First-principles data

crystal, system, functional, remark, charge state stable for all Fermi levels in the Ge band gap [e]
a Ge dangling bond (backed by two Ge and one O) with As in place of the Ge near the interface of GeO2 on Ge(001), 0.8 Å into the Ge from interface 1, HISS, one site in one model; shallow levels aren't counted, 0.00